We ran PET-OMAD-S (machine-learned potential) on PbRh5 in P2/m and found that its volume is 14.9 Å³ per atom.
When IrRuSc2 in P4/mmm is calculated with PBEsol, the formation energy from the elements is -0.78 eV per atom.